## amorphous SiO2 with 4.1 OH per nm², band of the Si-O stretch of OH bonded to Hf and Si (one mode per cell) at the reacting site after the step (O)2HfCl2* + H2O → (O)2HfCl(OH)* + HCl (earlier: HfCl4 binds at O-H and loses Cl as HCl, then the grafted group loses Cl as HCl to another O-H), 1.5 nm² cell
DFT-PBEsol results
remark: not checked against measurements; one small patch, and a learned potential made the glass; the product may have lower forms
surface-normal component of the infrared intensity per cell: 29 km/mol